DFT results

Measurements on SiC (P63mc) find a band gap of 3.2 eV (2H).
Task: estimate the HSE06@PBE result for 2H-silicon carbide.
Answer: theoretical band gap 3.22 eV

Measurements on bulk LaCuOSe (ZrCuSiAs type, P4/nmm) find a band gap of 2.8 eV.
Q: What does GGA-PBE give for a (100)-oriented surface of tetragonal lanthanum copper oxyselenide (space group #129) (4.1 Å film)?
A: The theoretical band gap is 1.11 eV.

Q: What does GGA-PBEsol give for orthorhombic Hf3Ge4Si2 (space group #21)?
A: The theoretical band gap is 0.00 eV.

Task: estimate the r²SCAN result for orthorhombic Cs2Pb2Cl3IBr2 (space group #25).
Answer: theoretical band gap 1.98 eV

Q: What does GGA-PBEsol give for the (110) surface of MgAg2Cd (space group Fm-3m) (7.0 Å film)?
A: The theoretical band gap is 0.00 eV.

In the lab, bulk Mg3P2 (Ia-3) shows a band gap of 1.6 eV (approximate value).
Task: estimate the HSE06@PBE result for the (11-20) surface of Mg3P2 (space group P-3m1) (12.4 Å film).
Answer: theoretical band gap 1.63 eV

Q: What does GGA-PBE give for tetragonal Au2BrCl (space group #109)?
A: The theoretical band gap is 2.03 eV.

Q: What does LDA give for a (11-20)-oriented surface of rhombohedral B2NP (space group #160) (8.7 Å film)?
A: The theoretical band gap is 0.19 eV.